Computed values

With PBEsol+DMFT, we obtain for tetragonal NiCo2Ir in I4/mmm a largest local d moment surviving at long times in the paramagnet of 0.418 μ_B, a maximum instantaneous local moment of a d shell of 1.560 μ_B and a quasiparticle mass enhancement of 1.601.
With PBEsol+DMFT, we obtain for tetragonal RuS2 in P42/mnm a largest local d moment surviving at long times in the paramagnet of 0.066 μ_B, a maximum instantaneous local moment of a d shell of 1.472 μ_B and a quasiparticle mass enhancement of 1.081.